With HSE06 with spin–orbit coupling, we obtain for the Ge/Si₀.₂₈₁₂₅Ge₀.₅₉₃₇₅Sn₀.₁₂₅ heterojunction, strained to Si₀.₂₈₁₂₅Ge₀.₅₉₃₇₅Sn₀.₁₂₅ (001) a conduction band offset of the second layer with respect to the first layer of 0.0446 eV, a valence band offset of the first layer with respect to the second layer of 0.122 eV, a computed bandgap of the first layer of 0.621 eV and a computed bandgap of the second layer of 0.788 eV.